Simulation summary

Formula & Symmetry & Method & Formation energy [eV per atom] \\
\hline
AlRu4MnB2 & R-3m, rhombohedral & r²SCAN & -0.23 \\